Calculated properties

Cmcm Ca3VN3(001) on Fd-3m Si(110), fit 2 / r2SCAN+rVV10 with HSE06 band edges / valence band offset ΔEv (positive if lower in the substrate) -0.768 eV / conduction band offset ΔEc (positive if lower in the substrate) 0.0240 eV
cubic RuAl (100) with a fluorite-type PrH2 (111) overlayer / r2SCAN+rVV10 / W_sep 3.21 J m-2 / shortest distance across the interface 1.71 Å / work function difference (film minus the substrate) -1.56 eV
trigonal Ge2Sb2Te5 (0001) with a fcc Au (111) overlayer / r2SCAN+rVV10 / shortest distance across the interface 2.80 Å / interface dipole Δ 0.908 eV
cubic SrTiO3 (100)/cubic ZnSe (100) interface, coincidence cell 2 / r2SCAN+rVV10 with HSE06 band edges / valence band offset ΔEv (positive if lower in the substrate) -1.57 eV / conduction band offset ΔEc (positive if lower in the substrate) -0.572 eV
CdSSe (Se content 18.75%)/Hg0.4375Zn0.5625S0.75Se0.25 heterojunction on Zn0.125Mg0.875Se(001) / HSE06 + SOC / conduction band offset ΔEc (positive if lower in the first layer) -0.176 eV / valence band offset ΔEv (positive if lower in the second layer) -0.449 eV / calculated band gap Eg of the first layer 1.91 eV / calculated band gap Eg of the second layer 1.28 eV
rutile CoF2 (101)/hexagonal WS2 (0001) interface / r2SCAN+rVV10 with HSE06 band edges / valence band offset ΔEv (positive if lower in the substrate) -1.72 eV / conduction band offset ΔEc (positive if lower in the substrate) 1.74 eV
trirutile ZnSb2O6 (100) with a cubic TiN (100) overlayer / r2SCAN+rVV10 / shortest distance across the interface 1.70 Å / interface dipole Δ -3.41 eV
GaAs/InAlP (In content 50%) heterojunction on GaAs(001) / HSE06 + SOC / conduction band offset ΔEc (positive if lower in the first layer) 0.136 eV / valence band offset ΔEv (positive if lower in the second layer) 0.759 eV / calculated band gap Eg of the first layer 1.30 eV / calculated band gap Eg of the second layer 2.20 eV; vs experimental value: the interface of GaAs with In0.5Al0.5P: conduction band offset 0.31 eV (In0.5Al0.5P's edge is the higher), valence band offset 0.62 eV (GaAs's edge is the higher)
fcc Cu (110) with a cubic LaPt2 (110) overlayer, coincidence cell 4 / r2SCAN+rVV10 / W_sep 2.85 J m-2 / shortest distance across the interface 2.41 Å / work function difference (film minus the substrate) -1.42 eV
Al0.125Ga0.875N/GaN on AlN(0001) / HSE06 + SOC (remark: this method failed a lab check: barrier for holes) / valence band offset ΔEv (positive if lower in the second layer) -0.117 eV
Fm-3m PbTe(100) on Pm-3m Rb3AuO(110) / r2SCAN+rVV10 with HSE06 band edges / valence band offset ΔEv (positive if lower in the substrate) -0.752 eV / conduction band offset ΔEc (positive if lower in the substrate) -1.34 eV
orthorhombic ZnSiN2 (010) with an orthorhombic Ca2Si (001) overlayer / r2SCAN+rVV10 / W_sep 1.72 J m-2 / shortest distance across the interface 1.81 Å / interface dipole Δ -1.86 eV
trigonal CaI2 (0001) with an orthorhombic SrCaGe (100) overlayer / r2SCAN+rVV10 / W_sep 0.208 J m-2 / shortest distance across the interface 3.29 Å / interface dipole Δ -0.452 eV
cubic NbRuSb (110)/tetragonal CuInS2 (110) interface / r2SCAN+rVV10 with HSE06 band edges / valence band offset ΔEv (positive if lower in the substrate) 0.190 eV / conduction band offset ΔEc (positive if lower in the substrate) -0.00539 eV
Im-3m Na(110) on I4/mmm Pa(110) / r2SCAN+rVV10 / W_sep 1.03 J m-2 / shortest distance across the interface 3.44 Å / work function difference (film minus the substrate) -0.716 eV
Fm-3m Pt(110) on Fm-3m PoO2(110) / r2SCAN+rVV10 / shortest distance across the interface 2.13 Å / interface dipole Δ 1.65 eV